Computed values

[r2SCAN] MnPt4Ni3 [I4/mmm]: density of states N(E) averaged over approximately E_F ± 0.2 eV = 0.799 states/eV per atom, spin polarization ratio near the Fermi energy = -54.50 %, largest on-site spin moment = 3.938 μ_B
[CHGNet 0.3.0 (machine-learned potential)] Co2OS [Pmmn] (remark: doubtful: it relaxed to a cell whose proportions differ from the given one's by over 8%): wavenumber of the lowest-lying optical phonon at the Brillouin zone centre (negative if imaginary) = -48.28 1/cm